Calculated properties

lanthanum yttrium tantalum oxide LaYTa2O8 [C2] / HSE06@PBE / computed direct band gap 6.110 eV
W3S2Se2Te2 [P3m1], -1% biaxial strain in the (0001) plane / HSE06+D3(BJ) / computed direct band gap 0.782 eV / E(ε) − E(0) 3.525 meV per atom / mean biaxial stress (tension positive) -2.764 GPa
cobalt platinum zirconium silicide CoPtZrSi2 [F222] / PET-OMat-S (machine-learned potential) / compression modulus 175 GPa
Chevrel-phase NpMo6Se8, under biaxial strain of +1.5% in the (0001) plane, other dimensions fixed / GGA-PBEsol / computed E_gap 0.0 eV